Computed values

Q: What does a mean-field microkinetic model on r²SCAN+rVV10//rev-vdW-DF2 (worse than guessing on published processes) give for thermal ALD of Ru on the Ru(0001) surface from cyclopentadienyl ethyl(dicarbonyl)ruthenium and O3 (doses: 10 Pa for 2 s then 100 Pa for 10 s, with 5 s purges) (remark: this model missed its lab check; the model has no sink for the precursor's carbon, so any that stays limits growth; no growth of Ru, with solid RuO2 favoured; that may be false, as this functional puts deposition too far uphill)?
A: The net growth per cycle (GPC) of Ru at 100 °C is 0.00 atoms/nm² and the net growth per cycle (GPC) of Ru at 200 °C is 0.00 atoms/nm².

Q: What does a mean-field microkinetic model on rev-vdW-DF2 (worse than guessing on published processes) give for RuSi thermal ALD (RuH2(PF3)4/purge/SiCl4/purge/H2/purge) on RuSi(110) (CsCl-type, Ru/Si-terminated) (doses: 10 Pa for 2 s then 100 Pa for 10 s then 100 Pa for 10 s, with 5 s purges) (remark: this model missed its lab check; growth from the precursor alone may be false; self-limited growth, off the film's composition, with solid RuP favoured; the precursor alone deposits more if its residues can form a compound; growth that counts as self-limited may still rise with the dose)?
A: The net growth per cycle (GPC) of Ru at 400 °C is 3.8 atoms/nm² and the net growth per cycle (GPC) of Si at 400 °C is 1.0 atoms/nm².